First-principles data

With r²SCAN, we obtain for orthorhombic Fe₅B₆ (Cmmm) (remark: another defect is cheaper) a formation energy E_f of the most favorable swap defect between two different elements of 3.76 eV.